Simulation summary

Au2 K1 Li1 S2 (Amm2), +1.6% biaxial strain in the (001) plane, other dimensions held
functional: GGA-PBE
calculated smallest valence-to-conduction band gap at the same k-point: 2.109 eV

Ga1 N1
functional: GW (G₀W₀@LDA)
calculated smallest valence-to-conduction band gap at the same k-point: 3.238 eV
lab value: band gap 3.4 eV (hexagonal)